Crystal; Space group; Case; Theory; Remark; Result
BaInGa3; I-4m2; +3% equibiaxial strain in (001); r²SCAN; -; strain perpendicular to the (001) plane -2.316 %
HfMo3; P4/mmm; -; PET-OMAD-S (machine-learned potential); -; "isotropic shear modulus μ (Hill approximation) 59.40 GPa; Hill-averaged Young's modulus 162.2 GPa; c11 275.5 GPa; c12 188.3 GPa; c13 142.1 GPa; c33 315.8 GPa"
SrCuP; P-6m2; -; HSE06; -; density of electronic states g(E) within roughly 0.2 eV on either side of the Fermi level 0.061 states/eV per atom
NaBeP; P-6m2; -; PBEsol; -; "c13 5.71 GPa; c33 74.76 GPa; c44 13.94 GPa; Hill-averaged Poisson ratio 0.230"
BaPdGa3; I4mm; -; PBEsol; -; ΔH_f -0.59 eV per atom
InGa2AlAs4; C2/m; -; OFR2; doubtful: it includes the strain energy of another functional's geometry; ΔH_f -0.07 eV per atom
Cs3Au2I; Immm; -1% [001] uniaxial strain; HSE06; -; atomic volume 54.6 A^3/atom
rhombohedral BaTiO3; R3m; -0.8% [1-100] uniaxial strain; r²SCAN; -; "elastic strain energy 0.525 meV atom⁻¹; axial stress under uniaxial loading (tensile positive) -1.347 GPa"